Calculated properties

According to GFN1-xTB (tight binding), ordered W$_{0.25}$Mo$_{0.75}$S$_{1.5}$Se$_{0.5}$ (P-6m2, #187) (remark: doubtful: it relaxed to a cell whose proportions differ from the given one's by over 8%) has a single-crystal elastic constant C13 of 11.27 GPa, a single-crystal elastic constant C33 of 84.30 GPa, a single-crystal elastic constant C44 of 8.78 GPa and a ν$_{H}$ of 0.280.
At the r²SCAN+D3(BJ) level, GaBP$_{2}$ (P-4m2, #115) shows a single-crystal elastic constant C13 of 75.86 GPa, a single-crystal elastic constant C33 of 246.9 GPa, a single-crystal elastic constant C44 of 105.4 GPa, a ν$_{H}$ of 0.209, an empirically estimated Vickers hardness of 13.44 GPa and a speed of sound (longitudinal, polycrystalline) of 7.998 km s⁻¹.
At the PBE level, ordered AlP$_{0.5}$As$_{0.5}$ (R3m, #160) shows a single-crystal elastic constant C13 of 35.85 GPa, a single-crystal elastic constant C33 of 150.6 GPa and a single-crystal elastic constant C44 of 39.25 GPa.
According to PBEsol, ordered Nb$_{0.5}$Ta$_{0.5}$W (P4mm, #99) has a single-crystal elastic constant C13 of 177.2 GPa, a single-crystal elastic constant C33 of 384.8 GPa, a single-crystal elastic constant C44 of 97.04 GPa, a directionally averaged bare plasma frequency of 7.731 eV, a ħω_p,ab of 7.894 eV and an ω$_{p}$ ∥ c of 7.393 eV.
According to PBE+D3(BJ), ordered In$_{0.25}$Ga$_{0.75}$Se$_{0.5}$S$_{0.5}$ (P3m1, #156) has a single-crystal elastic constant C13 of 11.03 GPa, a single-crystal elastic constant C33 of 39.33 GPa, a single-crystal elastic constant C44 of 9.42 GPa and a ν$_{H}$ of 0.256.
According to r2SCAN, Y$_{2}$ScAlO$_{6}$ (P-6m2, #187) has a single-crystal elastic constant C13 of 128.9 GPa, a single-crystal elastic constant C33 of 261.5 GPa and a single-crystal elastic constant C44 of 105.9 GPa.
According to r2SCAN, NiZnSn$_{2}$ (P-3m1, #164) has a single-crystal elastic constant C13 of 49.66 GPa, a single-crystal elastic constant C33 of 155.9 GPa, a single-crystal elastic constant C44 of 44.23 GPa, a ν$_{H}$ of 0.298, a speed of sound (longitudinal, polycrystalline) of 4.181 km s⁻¹ and an isotropic aggregate V$_{S}$ of 2.244 km s⁻¹.
At the PBE level, KTlBr$_{2}$ (P-3m1, #164) shows a single-crystal elastic constant C13 of 10.62 GPa, a single-crystal elastic constant C33 of 27.28 GPa, a single-crystal elastic constant C44 of 8.74 GPa, a ν$_{H}$ of 0.308, a speed of sound (longitudinal, polycrystalline) of 2.309 km s⁻¹ and an isotropic aggregate V$_{S}$ of 1.215 km s⁻¹.